Relaxed structures from a DFT study of these cases:
- the reaction Sn(OiPr)2* + iPrOH(g) → Sn(OiPr)3* + H* (on O) at a top Sn atom (originally bonded to 5 O) on bare rutile SnO2(110)
- a top Sn atom (originally bonded to 5 O) carrying 2 OiPr (the surface has 2 H on its O atoms) on bare rutile SnO2(110)
- a top Sn atom (originally bonded to 5 O) carrying 3 OiPr (the surface has 3 H on its O atoms) on bare rutile SnO2(110)

They can include metastable forms and reference structures, such as a clean host or a free molecule. Learned potentials proposed many of the starting structures, and made any amorphous part.

A slab (C9H24O99Sn48), relaxed in r2SCAN+rVV10 with the first 72 atoms held:
180
Lattice="11.7086 0 0 4.0184 10.9974 0 0 0 32.5" pbc="T T F"
O 7.163 0.916 6
O 9.784 2.749 6
O 12.405 4.582 6
O 3.318 6.415 6
O 5.939 8.248 6
O 8.56 10.081 6
Sn 5.852 0 7.164
Sn 8.473 1.833 7.164
Sn 11.095 3.666 7.164
Sn 13.716 5.498 7.164
Sn 4.628 7.331 7.164
Sn 7.25 9.164 7.164
O 9.682 0.104 7.285
O 4.644 1.728 7.286
O 12.303 1.937 7.285
O 7.265 3.561 7.286
O 3.216 3.77 7.285
O 9.886 5.394 7.286
O 5.837 5.603 7.285
O 12.507 7.226 7.286
O 8.458 7.436 7.285
O 3.42 9.059 7.286
O 11.079 9.269 7.285
O 6.041 10.892 7.286
Sn 11.706 0 7.57
Sn 2.619 1.833 7.57
Sn 5.24 3.666 7.57
Sn 7.861 5.498 7.57
Sn 10.482 7.331 7.57
Sn 13.104 9.164 7.57
O 7.163 0.916 8.616
O 9.784 2.749 8.616
O 12.405 4.582 8.616
O 3.318 6.415 8.616
O 5.939 8.248 8.616
O 8.56 10.08 8.616
O 11.706 0 9.556
O 2.619 1.833 9.556
O 5.24 3.666 9.556
O 7.861 5.499 9.556
O 10.482 7.332 9.556
O 13.103 9.165 9.556
Sn 7.163 0.916 10.634
Sn 9.784 2.749 10.634
Sn 12.405 4.582 10.634
Sn 3.317 6.415 10.634
Sn 5.939 8.248 10.634
Sn 8.56 10.081 10.634
O 9.226 0.756 10.745
O 5.099 1.077 10.744
O 11.847 2.589 10.745
O 7.72 2.91 10.744
O 2.76 4.421 10.745
O 10.341 4.743 10.744
O 5.381 6.254 10.745
O 12.962 6.576 10.744
O 8.002 8.087 10.745
O 3.875 8.409 10.744
O 10.623 9.92 10.745
O 6.496 10.242 10.744
Sn 1.308 0.916 10.898
Sn 3.929 2.749 10.898
Sn 6.551 4.582 10.898
Sn 9.172 6.415 10.898
Sn 11.793 8.248 10.898
Sn 14.414 10.081 10.898
O 11.706 0 12.166
O 2.619 1.833 12.166
O 5.24 3.666 12.166
O 7.861 5.498 12.166
O 10.482 7.331 12.166
O 13.104 9.164 12.166
O 7.156 0.926 12.72
O 9.792 2.777 12.726
O 3.302 6.417 12.735
O 5.918 8.238 12.722
O 8.552 10.094 12.715
O 12.42 4.589 12.757
Sn 5.85 0.004 13.986
Sn 8.484 1.839 13.985
Sn 11.092 3.685 14.036
Sn 4.612 7.325 14.031
Sn 7.236 9.16 13.968
O 9.651 0.173 14.091
O 12.263 2.005 14.143
O 7.308 3.502 14.108
Sn 2.017 5.517 14.069
O 5.797 5.654 14.106
O 8.41 7.491 14.124
O 11.032 9.332 14.128
O 6.069 10.836 14.119
O 4.675 1.673 14.176
Sn 2.601 1.825 14.216
Sn 5.25 3.675 14.206
O 3.182 3.805 14.193
O 9.918 5.357 14.19
Sn 7.849 5.499 14.239
O 12.527 7.193 14.185
O 3.458 9.018 14.167
Sn 13.104 9.183 14.232
Sn 11.7 0.012 14.26
Sn 10.467 7.35 14.256
O 7.174 0.901 15.333
O 9.783 2.719 15.345
O 5.963 8.261 15.332
O 8.559 10.062 15.314
O 12.429 4.557 15.378
O 3.361 6.385 15.367
O 2.599 1.696 16.245
O 5.346 3.62 16.216
H 12.233 5.04 16.214
O 7.768 5.478 16.247
O 13.065 9.35 16.23
O 11.708 0.067 16.289
O 10.364 7.434 16.297
Sn 7.21 0.849 17.318
Sn 9.722 2.841 17.341
O 12.954 6.569 17.273
Sn 5.918 8.228 17.321
Sn 8.588 10.002 17.289
Sn 3.988 2.665 17.379
Sn 3.2 6.399 17.439
O 5.157 0.961 17.549
O 5.328 6.304 17.533
O 3.914 8.382 17.519
O 2.846 4.382 17.612
O 10.261 4.685 17.57
Sn 9.114 6.304 17.618
Sn 11.898 8.203 17.569
O 6.578 10.187 17.644
O 9.212 0.851 17.659
O 7.651 2.822 17.667
O 7.971 8.094 17.653
O 10.596 9.907 17.673
Sn 14.444 10.097 17.718
Sn 1.302 0.914 17.754
Sn 6.469 4.592 17.76
O 11.683 2.523 17.861
H 11.973 3.235 18.513
O 13.105 9.153 18.849
O 2.691 1.998 18.858
O 5.041 3.616 18.871
O 7.781 5.524 18.906
O 10.551 7.211 18.901
O 4.122 10.866 18.931
H 11.046 6.47 19.288
O 3.187 6.104 19.528
Sn 2.842 4.042 19.665
O 12.55 4.16 19.829
H 3.333 8.059 20.083
H 9.964 4.306 20.334
H 5.596 6.942 20.277
H 11.081 1.914 20.471
C 3.449 7.086 20.567
H 4.39 1.924 20.943
H 1.014 1.799 21.093
C 11.935 3.815 21.091
C 4.861 6.913 21.087
C 11.768 2.312 21.221
H 6.071 3.721 21.226
C 10.612 4.548 21.183
H 10.758 5.63 21.204
H 13.108 7.068 21.213
O 3.397 3.669 21.501
H 4.965 5.95 21.591
C 14.104 6.949 21.644
C 4.318 2.603 21.802
H 5.1 7.707 21.798
H 12.59 4.162 21.9
C 5.691 3.179 22.092
H 10.082 4.271 22.097
H 2.473 5.973 22.132
H 11.377 2.057 22.209
H 6.396 2.38 22.336
H 14.243 7.721 22.402
H 2.771 1.429 22.749
H 5.639 3.862 22.944
C 3.75 1.845 22.988
H 4.415 1.029 23.278
H 3.639 2.519 23.841

A slab (C9H24O99Sn48), relaxed in r2SCAN+rVV10 with the first 72 atoms held:
180
Lattice="11.7086 0 0 4.0184 10.9974 0 0 0 32.5" pbc="T T F"
O 7.163 0.916 6
O 9.784 2.749 6
O 12.405 4.582 6
O 3.318 6.415 6
O 5.939 8.248 6
O 8.56 10.081 6
Sn 5.852 0 7.164
Sn 8.473 1.833 7.164
Sn 11.095 3.666 7.164
Sn 13.716 5.498 7.164
Sn 4.628 7.331 7.164
Sn 7.25 9.164 7.164
O 9.682 0.104 7.285
O 4.644 1.728 7.286
O 12.303 1.937 7.285
O 7.265 3.561 7.286
O 3.216 3.77 7.285
O 9.886 5.394 7.286
O 5.837 5.603 7.285
O 12.507 7.226 7.286
O 8.458 7.436 7.285
O 3.42 9.059 7.286
O 11.079 9.269 7.285
O 6.041 10.892 7.286
Sn 11.706 0 7.57
Sn 2.619 1.833 7.57
Sn 5.24 3.666 7.57
Sn 7.861 5.498 7.57
Sn 10.482 7.331 7.57
Sn 13.104 9.164 7.57
O 7.163 0.916 8.616
O 9.784 2.749 8.616
O 12.405 4.582 8.616
O 3.318 6.415 8.616
O 5.939 8.248 8.616
O 8.56 10.08 8.616
O 11.706 0 9.556
O 2.619 1.833 9.556
O 5.24 3.666 9.556
O 7.861 5.499 9.556
O 10.482 7.332 9.556
O 13.103 9.165 9.556
Sn 7.163 0.916 10.634
Sn 9.784 2.749 10.634
Sn 12.405 4.582 10.634
Sn 3.317 6.415 10.634
Sn 5.939 8.248 10.634
Sn 8.56 10.081 10.634
O 9.226 0.756 10.745
O 5.099 1.077 10.744
O 11.847 2.589 10.745
O 7.72 2.91 10.744
O 2.76 4.421 10.745
O 10.341 4.743 10.744
O 5.381 6.254 10.745
O 12.962 6.576 10.744
O 8.002 8.087 10.745
O 3.875 8.409 10.744
O 10.623 9.92 10.745
O 6.496 10.242 10.744
Sn 1.308 0.916 10.898
Sn 3.929 2.749 10.898
Sn 6.551 4.582 10.898
Sn 9.172 6.415 10.898
Sn 11.793 8.248 10.898
Sn 14.414 10.081 10.898
O 11.706 0 12.166
O 2.619 1.833 12.166
O 5.24 3.666 12.166
O 7.861 5.498 12.166
O 10.482 7.331 12.166
O 13.104 9.164 12.166
O 7.158 0.942 12.726
O 9.777 2.781 12.728
O 3.299 6.417 12.744
O 5.916 8.233 12.73
O 8.547 10.101 12.718
O 12.42 4.589 12.754
Sn 5.854 0.009 13.985
Sn 8.486 1.842 14.01
Sn 11.084 3.682 14.032
Sn 4.605 7.324 14.043
Sn 7.231 9.166 13.978
O 9.644 0.166 14.084
O 12.269 2.002 14.14
Sn 2.015 5.515 14.077
O 5.788 5.648 14.111
O 8.413 7.506 14.103
O 11.037 9.339 14.112
O 6.061 10.831 14.118
Sn 11.692 0.014 14.245
O 4.684 1.681 14.167
Sn 2.607 1.822 14.216
O 7.305 3.512 14.164
Sn 5.242 3.673 14.222
O 3.181 3.807 14.193
O 9.911 5.365 14.17
Sn 7.849 5.516 14.212
O 12.529 7.193 14.19
Sn 10.469 7.358 14.244
O 3.456 9.016 14.167
Sn 13.104 9.181 14.237
O 7.167 0.906 15.343
O 5.956 8.25 15.347
O 8.556 10.085 15.322
O 9.822 2.679 15.355
O 12.41 4.556 15.363
O 3.36 6.38 15.398
O 2.635 1.666 16.227
H 12.117 5.045 16.164
O 7.739 5.61 16.205
O 13.071 9.336 16.241
O 11.673 0.046 16.27
O 5.294 3.641 16.269
O 10.371 7.493 16.27
Sn 7.228 0.9 17.328
O 10.266 4.739 17.265
O 12.928 6.552 17.313
Sn 5.92 8.214 17.336
Sn 8.574 10.054 17.301
Sn 9.879 2.845 17.376
Sn 3.92 2.695 17.46
O 2.698 4.325 17.489
Sn 3.18 6.371 17.482
O 5.149 1.031 17.62
O 7.719 2.867 17.607
Sn 6.583 4.625 17.626
O 5.32 6.277 17.625
Sn 9.166 6.353 17.587
Sn 11.885 8.216 17.581
O 3.911 8.357 17.571
O 6.553 10.191 17.641
Sn 1.246 0.905 17.682
O 9.236 0.872 17.681
O 7.977 8.124 17.658
O 10.59 9.962 17.661
Sn 14.425 10.083 17.744
O 11.833 2.639 17.951
O 2.554 2.022 18.805
O 5.204 3.637 18.888
O 7.857 5.508 18.855
O 10.552 7.234 18.874
O 13.083 9.154 18.869
O 4.089 10.899 18.923
Sn 1.501 3.956 19.146
H 11.044 6.443 19.269
H 4.708 4.253 19.457
O 2.975 5.783 19.466
O 11.628 5.03 19.787
H 9.325 3.579 19.896
H 3.557 7.63 20.166
H 10.712 2.479 20.279
C 10.097 3.311 20.634
C 3.263 6.66 20.588
H 5.318 5.984 20.743
H 4.117 1.912 20.814
H 9.236 5.9 20.813
H 12.942 7.317 20.842
H 1.671 1.478 20.98
O 2 3.537 21.023
C 10.926 4.548 20.956
C 4.422 6.067 21.366
C 13.737 6.868 21.437
H 9.563 2.964 21.522
C 10.055 5.668 21.496
C 2.138 2.241 21.613
H 11.675 4.284 21.707
H 4.143 5.076 21.734
H 10.645 6.567 21.674
C 3.611 1.906 21.78
H 13.399 5.916 21.85
H 3.736 0.919 22.231
H 4.675 6.695 22.223
H 13.97 7.548 22.259
H 4.09 2.642 22.432
H 9.62 5.351 22.447
H 12.059 2.427 22.827
C 1.422 2.264 22.955
H 1.56 1.315 23.476
H 1.823 3.065 23.581

A slab (C9H24O99Sn48), relaxed in r2SCAN+rVV10 with the first 72 atoms held:
180
Lattice="11.7086 0 0 4.0184 10.9974 0 0 0 32.5" pbc="T T F"
O 7.163 0.916 6
O 9.784 2.749 6
O 12.405 4.582 6
O 3.318 6.415 6
O 5.939 8.248 6
O 8.56 10.081 6
Sn 5.852 0 7.164
Sn 8.473 1.833 7.164
Sn 11.095 3.666 7.164
Sn 13.716 5.498 7.164
Sn 4.628 7.331 7.164
Sn 7.25 9.164 7.164
O 9.682 0.104 7.285
O 4.644 1.728 7.286
O 12.303 1.937 7.285
O 7.265 3.561 7.286
O 3.216 3.77 7.285
O 9.886 5.394 7.286
O 5.837 5.603 7.285
O 12.507 7.226 7.286
O 8.458 7.436 7.285
O 3.42 9.059 7.286
O 11.079 9.269 7.285
O 6.041 10.892 7.286
Sn 11.706 0 7.57
Sn 2.619 1.833 7.57
Sn 5.24 3.666 7.57
Sn 7.861 5.498 7.57
Sn 10.482 7.331 7.57
Sn 13.104 9.164 7.57
O 7.163 0.916 8.616
O 9.784 2.749 8.616
O 12.405 4.582 8.616
O 3.318 6.415 8.616
O 5.939 8.248 8.616
O 8.56 10.08 8.616
O 11.706 0 9.556
O 2.619 1.833 9.556
O 5.24 3.666 9.556
O 7.861 5.499 9.556
O 10.482 7.332 9.556
O 13.103 9.165 9.556
Sn 7.163 0.916 10.634
Sn 9.784 2.749 10.634
Sn 12.405 4.582 10.634
Sn 3.317 6.415 10.634
Sn 5.939 8.248 10.634
Sn 8.56 10.081 10.634
O 9.226 0.756 10.745
O 5.099 1.077 10.744
O 11.847 2.589 10.745
O 7.72 2.91 10.744
O 2.76 4.421 10.745
O 10.341 4.743 10.744
O 5.381 6.254 10.745
O 12.962 6.576 10.744
O 8.002 8.087 10.745
O 3.875 8.409 10.744
O 10.623 9.92 10.745
O 6.496 10.242 10.744
Sn 1.308 0.916 10.898
Sn 3.929 2.749 10.898
Sn 6.551 4.582 10.898
Sn 9.172 6.415 10.898
Sn 11.793 8.248 10.898
Sn 14.414 10.081 10.898
O 11.706 0 12.166
O 2.619 1.833 12.166
O 5.24 3.666 12.166
O 7.861 5.498 12.166
O 10.482 7.331 12.166
O 13.104 9.164 12.166
O 7.155 0.925 12.719
O 9.793 2.777 12.725
O 3.302 6.417 12.735
O 5.918 8.239 12.722
O 8.553 10.093 12.715
O 12.419 4.589 12.757
Sn 5.85 0.004 13.986
Sn 8.482 1.839 13.982
Sn 11.093 3.685 14.035
Sn 4.613 7.324 14.031
Sn 7.237 9.16 13.967
O 9.651 0.173 14.092
O 12.265 2.005 14.148
O 7.306 3.502 14.11
Sn 2.017 5.518 14.067
O 5.798 5.654 14.106
O 8.411 7.49 14.124
O 11.031 9.331 14.129
O 6.07 10.837 14.121
O 4.675 1.672 14.171
Sn 2.603 1.826 14.22
Sn 5.248 3.674 14.209
O 3.181 3.805 14.19
O 9.919 5.356 14.191
Sn 7.849 5.498 14.239
O 12.527 7.193 14.185
O 3.458 9.017 14.165
Sn 13.104 9.183 14.232
Sn 11.7 0.011 14.257
Sn 10.467 7.349 14.257
O 7.172 0.9 15.333
O 9.778 2.721 15.338
O 5.966 8.261 15.33
O 8.559 10.063 15.315
O 12.429 4.559 15.378
O 3.363 6.382 15.367
O 5.335 3.623 16.219
H 12.235 5.049 16.21
O 7.769 5.48 16.247
O 13.063 9.352 16.229
O 11.71 0.059 16.284
O 2.612 1.699 16.252
O 10.364 7.432 16.299
Sn 7.206 0.848 17.318
Sn 9.717 2.837 17.332
O 12.957 6.571 17.263
Sn 5.922 8.229 17.318
Sn 8.587 10.004 17.29
Sn 3.988 2.675 17.406
Sn 3.201 6.405 17.439
O 5.328 6.307 17.533
O 3.917 8.388 17.503
O 5.154 0.962 17.563
O 2.841 4.392 17.627
O 10.256 4.678 17.576
Sn 9.116 6.303 17.621
Sn 11.9 8.202 17.57
O 6.577 10.189 17.645
O 9.208 0.85 17.658
Sn 1.303 0.916 17.74
O 7.649 2.822 17.656
O 7.974 8.096 17.658
O 10.596 9.905 17.675
Sn 14.443 10.098 17.713
O 11.688 2.522 17.798
Sn 6.469 4.592 17.758
H 12 3.273 18.404
O 13.111 9.149 18.848
O 2.666 2.02 18.869
O 5.053 3.624 18.877
O 7.78 5.527 18.906
O 10.57 7.185 18.906
O 4.119 10.877 18.926
H 11.087 6.434 19.247
O 3.174 6.134 19.537
Sn 2.772 4.069 19.676
O 12.474 4.211 19.675
H 3.654 8.07 19.951
H 5.743 6.657 20.166
H 10.571 3.966 20.288
H 11.642 1.707 20.422
C 3.641 7.125 20.502
C 11.57 3.865 20.743
H 4.33 1.949 20.924
C 5.033 6.78 20.987
C 11.759 2.438 21.223
H 6.017 3.731 21.226
H 13.361 7.478 21.227
O 3.333 3.686 21.507
H 11.544 5.883 21.533
H 5.014 5.848 21.554
C 14.348 7.243 21.625
H 5.399 7.574 21.642
H 1.045 2.326 21.66
C 4.26 2.614 21.793
C 11.676 4.858 21.883
H 11.025 2.205 21.998
C 5.633 3.188 22.089
H 2.601 6.317 22.203
H 6.334 2.384 22.329
H 14.646 8.054 22.293
H 12.653 4.771 22.365
H 10.909 4.653 22.633
H 2.746 1.374 22.72
H 5.581 3.864 22.946
C 3.701 1.837 22.971
H 4.396 1.049 23.271
H 3.55 2.506 23.82

A slab (C9H24O99Sn48), relaxed in r2SCAN+rVV10 with the first 72 atoms held:
180
Lattice="11.7086 0 0 4.0184 10.9974 0 0 0 32.5" pbc="T T F"
O 7.163 0.916 6
O 9.784 2.749 6
O 12.405 4.582 6
O 3.318 6.415 6
O 5.939 8.248 6
O 8.56 10.081 6
Sn 5.852 0 7.164
Sn 8.473 1.833 7.164
Sn 11.095 3.666 7.164
Sn 13.716 5.498 7.164
Sn 4.628 7.331 7.164
Sn 7.25 9.164 7.164
O 9.682 0.104 7.285
O 4.644 1.728 7.286
O 12.303 1.937 7.285
O 7.265 3.561 7.286
O 3.216 3.77 7.285
O 9.886 5.394 7.286
O 5.837 5.603 7.285
O 12.507 7.226 7.286
O 8.458 7.436 7.285
O 3.42 9.059 7.286
O 11.079 9.269 7.285
O 6.041 10.892 7.286
Sn 11.706 0 7.57
Sn 2.619 1.833 7.57
Sn 5.24 3.666 7.57
Sn 7.861 5.498 7.57
Sn 10.482 7.331 7.57
Sn 13.104 9.164 7.57
O 7.163 0.916 8.616
O 9.784 2.749 8.616
O 12.405 4.582 8.616
O 3.318 6.415 8.616
O 5.939 8.248 8.616
O 8.56 10.08 8.616
O 11.706 0 9.556
O 2.619 1.833 9.556
O 5.24 3.666 9.556
O 7.861 5.499 9.556
O 10.482 7.332 9.556
O 13.103 9.165 9.556
Sn 7.163 0.916 10.634
Sn 9.784 2.749 10.634
Sn 12.405 4.582 10.634
Sn 3.317 6.415 10.634
Sn 5.939 8.248 10.634
Sn 8.56 10.081 10.634
O 9.226 0.756 10.745
O 5.099 1.077 10.744
O 11.847 2.589 10.745
O 7.72 2.91 10.744
O 2.76 4.421 10.745
O 10.341 4.743 10.744
O 5.381 6.254 10.745
O 12.962 6.576 10.744
O 8.002 8.087 10.745
O 3.875 8.409 10.744
O 10.623 9.92 10.745
O 6.496 10.242 10.744
Sn 1.308 0.916 10.898
Sn 3.929 2.749 10.898
Sn 6.551 4.582 10.898
Sn 9.172 6.415 10.898
Sn 11.793 8.248 10.898
Sn 14.414 10.081 10.898
O 11.706 0 12.166
O 2.619 1.833 12.166
O 5.24 3.666 12.166
O 7.861 5.498 12.166
O 10.482 7.331 12.166
O 13.104 9.164 12.166
O 7.158 0.924 12.72
O 9.794 2.775 12.726
O 3.303 6.414 12.736
O 5.919 8.235 12.723
O 8.555 10.091 12.716
O 12.42 4.586 12.759
Sn 5.851 0.004 13.987
Sn 8.484 1.839 13.986
Sn 11.092 3.682 14.039
Sn 4.612 7.322 14.033
Sn 7.237 9.159 13.968
O 9.653 0.172 14.097
O 7.307 3.502 14.107
Sn 2.017 5.517 14.069
O 5.798 5.653 14.11
O 8.411 7.49 14.128
O 11.032 9.331 14.133
O 6.071 10.834 14.111
O 4.678 1.673 14.167
Sn 2.604 1.824 14.212
O 12.264 2.001 14.152
Sn 5.25 3.674 14.207
O 3.183 3.805 14.197
O 9.919 5.357 14.191
Sn 7.851 5.497 14.239
O 12.527 7.193 14.186
O 3.458 9.013 14.16
Sn 13.105 9.182 14.233
Sn 11.703 0.007 14.255
Sn 10.469 7.348 14.258
O 7.172 0.902 15.333
O 9.773 2.727 15.344
O 5.96 8.263 15.334
O 8.558 10.064 15.317
O 12.428 4.562 15.376
O 3.357 6.389 15.374
O 2.625 1.68 16.235
O 5.346 3.619 16.22
H 12.226 5.034 16.216
O 7.77 5.478 16.248
O 13.072 9.343 16.232
O 0.015 0.031 16.281
O 10.369 7.434 16.301
Sn 7.213 0.852 17.317
Sn 9.731 2.845 17.345
O 12.955 6.57 17.294
Sn 5.921 8.222 17.32
Sn 8.586 10.008 17.292
Sn 3.987 2.669 17.382
Sn 3.199 6.394 17.448
O 5.325 6.296 17.522
O 3.921 8.383 17.55
O 9.217 0.855 17.641
O 5.16 0.965 17.557
O 2.841 4.381 17.628
O 10.266 4.69 17.569
Sn 9.118 6.306 17.618
Sn 11.9 8.207 17.576
Sn 1.307 0.912 17.726
O 11.74 2.554 17.692
O 7.654 2.824 17.673
O 7.973 8.095 17.652
O 10.597 9.91 17.672
Sn 14.447 10.102 17.717
O 6.574 10.183 17.656
Sn 6.473 4.591 17.76
H 12.028 3.243 18.363
O 2.681 1.997 18.844
O 5.04 3.618 18.883
O 7.781 5.529 18.906
O 10.549 7.213 18.911
O 13.105 9.166 18.853
O 4.092 10.937 18.931
H 11.051 6.478 19.302
O 3.173 6.099 19.546
Sn 2.834 4.022 19.683
O 12.525 4.053 19.818
H 10.537 2.106 19.866
H 5.634 7.091 19.995
H 3.308 8.075 20.017
H 9.921 3.796 20.111
H 4.782 1.557 20.431
C 10.484 2.963 20.546
C 3.521 7.128 20.518
C 11.883 3.423 20.947
C 4.989 7.035 20.876
H 12.465 2.539 21.246
H 6.008 3.678 21.21
H 3.348 1.004 21.316
C 4.34 1.446 21.424
H 9.937 2.621 21.427
H 5.206 6.083 21.363
H 13.28 7.054 21.416
O 3.295 3.68 21.555
H 5.261 7.846 21.555
C 2.617 7.012 21.723
H 11.253 5.284 21.829
H 4.965 0.765 22.007
C 4.266 2.793 22.122
C 11.813 4.389 22.114
C 5.628 3.457 22.211
H 2.805 6.078 22.256
H 12.813 4.681 22.429
H 14.514 7.845 22.403
H 6.338 2.795 22.713
H 5.569 4.385 22.782
H 11.308 3.926 22.963
H 3.888 2.627 23.14
